compound  symmetry  case  functional  remark  surface energy per unit area [J m-2]
In3Al2N2P3 (11-20)  No. 160  5.7 Å film  optB88-vdW  doubtful: it includes the strain energy of another functional's geometry  1.03
LaAuGe (11-20)  No. 187  11.0 Å film  r2SCAN+SOC  doubtful: it includes the strain energy of another functional's geometry  1.21
TiNb10 (001)  No. 12  6.2 Å film  HSE06  doubtful: it includes the strain energy of another functional's geometry  2.57
B19 TiPt (110)  No. 51  5.9 Å film  r2SCAN  -  2.06
Lu2Pt  Pnma  (010) surface, 6.9 Å film  r2SCAN  -  1.36
YAu4 (001)  No. 12  9.4 Å film  PBEsol  -  1.30
Zr2InAl  P4/mmm  (110) surface, 8.6 Å film  r2SCAN+rVV10  -  1.64
BaPtPdAl2 (110)  No. 67  8.9 Å film  r2SCAN  -  0.87
Pd3Au (100)  No. 139  7.9 Å film  PBEsol  -  1.78
Sc3AuAl2 (110)  No. 123  9.6 Å film  PET-OMat-S (machine-learned potential)  -  1.19
shcherbinaite (vanadium pentoxide)  -  (100) slab, 8.8 Å film  PET-OMat-S (machine-learned potential)  -  0.59
YTi2Al4 (100)  No. 139  3.4 Å film  PBEsol  -  1.89
Ti6Bi2P (10-10)  No. 189  12.5 Å film  r2SCAN+D3(BJ)  -  1.54
CsLiSnCl6  P312  (11-20) surface, 6.5 Å film  PBEsol  -  0.06
MoCr (311)  No. 227  5.4 Å film  PBEsol  -  3.57
Co3Ni (100)  No. 139  7.0 Å film  EAM (force field)  -  2.04